Compound	Symmetry	Functional	Result
Hf3AlC2 MAX phase	P63/mmc	r2SCAN	volume per atom 15.2 Å³/atom
orthorhombic Li3CuS2	Ibam	r²SCAN+rVV10	mass density 2.60 g/cm^3; decomposition energy (negative if stable) 17 meV atom⁻¹; atomisation energy per atom 3.70 eV/atom
cubic Tl2Sr2(CO3)3	I213	r2SCAN	mass density 5.37 g/cm^3; decomposition energy (negative if stable) 27 meV atom⁻¹; atomisation energy per atom 5.48 eV/atom
orthorhombic K2SrO2	Ibam	HSE06	net magnetization 0.00 μ_B/atom
hexagonal AuTaS2	P-6m2	r2SCAN	E_f -0.90 eV/atom
orthorhombic LiCu4As	Cmcm	r²SCAN+rVV10	fraction of incident solar radiation absorbed by a flat surface 35 %; quasi-static Q_LSPR (−ε_1/ε_2) at 633 nm 0.32; reflectance at 633 nm 61 %
orthorhombic Cs2CaSiTe4	Fddd	r²SCAN+rVV10	compression modulus 11 GPa
CaZn2AsP	P2/m	r²SCAN, averaged at 300 K	avg. m_h* 0.37 m0